| Compound | Case | Theory | Remark | Isotropic ¹H hyperfine coupling [MHz] | Principal ¹H hyperfine value (smallest in size) [MHz] | Principal ¹H hyperfine value (middle in size) [MHz] | Principal ¹H hyperfine value (largest in size) [MHz] |
|---|---|---|---|---|---|---|---|
| non-crystalline In-Zn oxide of metal composition In:Zn = 1:2 | H atom (neighbours Zn at 1.76 Å (which has 4 O), In at 1.86 Å (4 O), In at 2.38 Å (5 O); nearest O at 2.43 and 2.46 Å) at an O vacancy with one H 2.7 Å away (charge 0; as H on metal; the missing O was bonded to 1 In and 3 Zn; the metals nearest to the vacant site are Zn at 1.8 Å, Zn at 1.9 Å, Zn at 1.9 Å, In at 2.6 Å and In at 2.9 Å) | LAK on r²SCAN geometries | not checked against measurements; a learned potential made the glass; it may ionize in a larger cell; this form is never the stable one in HSE06 | 35.8 | 34.3 | 34.5 | 38.6 |
| a-InGaZnO (In:Ga:Zn = 3:2:1) | H atom (neighbours Ga at 1.57 Å (which has 3 O), Zn at 1.93 Å (4 O); nearest O at 2.43 and 2.63 Å) at an O vacancy with one H 3.4 Å away (charge 0; as H on metal; the missing O was bonded to 1 Ga and 3 Zn; the metals nearest to the vacant site are Zn at 1.7 Å, Ga at 1.8 Å, Zn at 2.0 Å, In at 3.2 Å and Ga at 3.5 Å) | LAK on r²SCAN geometries | not checked against measurements; a learned potential made the glass; this form is never the stable one in HSE06 | 3.5 | 2.4 | 2.6 | 5.6 |
| amorphous In-Ga-Zn oxide (In:Ga:Zn = 2:1:2) | H atom (neighbours Zn at 1.64 Å (which has 3 O), Ga at 1.66 Å (4 O), In at 2.23 Å (4 O); nearest O at 2.33 and 2.48 Å) at an O vacancy with one H 3.6 Å away (charge 0; as H on metal; the missing O was bonded to 1 In, 1 Ga and 1 Zn; the metals nearest to the vacant site are In at 1.9 Å, In at 2.0 Å, In at 2.1 Å, In at 3.3 Å and In at 3.8 Å) | HSE06 on r²SCAN geometries | not checked against measurements; a learned potential made the glass; this form is never the stable one in HSE06 | 17.1 | 15.1 | 16.1 | 20.1 |
| amorphous In-Ga-Zn oxide (In:Ga:Zn = 3:1:1) | H atom (neighbours Ga at 1.58 Å (which has 3 O), In at 2.23 Å (4 O); nearest O at 2.29 and 2.47 Å) at an O vacancy with one H 3.0 Å away (charge 0; as H on metal; the missing O was bonded to 2 In, 1 Ga and 1 Zn; the metals nearest to the vacant site are In at 2.0 Å, In at 2.1 Å, In at 2.5 Å, Zn at 2.6 Å and Ga at 3.2 Å) | r2SCAN | not checked against measurements; a learned potential made the glass; this form is never the stable one in HSE06 | 51.4 | 49.6 | 51.3 | 53.3 |
| amorphous Ga-Zn oxide (Ga:Zn = 1:1) | H atom (neighbours Ga at 1.56 Å (which has 3 O); nearest O at 2.40 and 2.72 Å) at an O vacancy with one H 3.2 Å away (charge 0; as H on metal; the missing O was bonded to 2 Ga and 1 Zn; the metals nearest to the vacant site are Ga at 1.6 Å, Zn at 1.7 Å, Zn at 2.6 Å, Ga at 3.1 Å and Ga at 3.2 Å) | LAK on r²SCAN geometries | not checked against measurements; a learned potential made the glass; this form is never the stable one in HSE06 | 56.6 | 54.1 | 54.7 | 61.0 |
| a-InGaZnO (In:Ga:Zn = 5:1:6) | H atom (neighbours Zn at 1.73 Å (which has 3 O), In at 2.06 Å (5 O); nearest O at 2.51 and 2.67 Å) at an O vacancy holding one H (charge 0; as H on metal; the missing O was bonded to 2 In and 2 Zn; nearest metals Zn at 1.9 Å, In at 2.0 Å, In at 2.0 Å, Zn at 2.3 Å and Zn at 3.1 Å) | LAK on r²SCAN geometries | not checked against measurements; a learned potential made the glass; it may ionize in a larger cell; this form is never the stable one in HSE06 | 91 | 88.0 | 89.0 | 98.0 |
| non-crystalline Ga-Zn oxide of metal composition Ga:Zn = 5:1 | H atom (neighbours Ga at 1.59 Å (which has 4 O); nearest O at 2.53 and 2.57 Å) at an O vacancy with one H 2.3 Å away (charge 0; as H on metal; the missing O was bonded to 3 Ga; the metals nearest to the vacant site are Ga at 1.6 Å, Ga at 1.7 Å, Ga at 1.9 Å, Zn at 3.2 Å and Ga at 3.3 Å) | HSE06 on r²SCAN geometries | not checked against measurements; a learned potential made the glass; this form is never the stable one in HSE06 | 12.4 | 10.0 | 10.1 | 17.0 |